intermetallic W2Ru5Co (Amm2) by LDA -> calculated band gap 0.0 eV
intermetallic Y8Pd (P-62m), -0.8% (0001) biaxial strain by r²SCAN -> lattice parameter a 9.134 Å, lattice parameter c 3.766 Å, theoretical density 4.991 g/cm3, mean nearest-neighbour distance 3.177 Å, shortest Y–neighbor distance in the first coordination shell 2.919 Å, distance from Y to its farthest first-shell neighbor 3.808 Å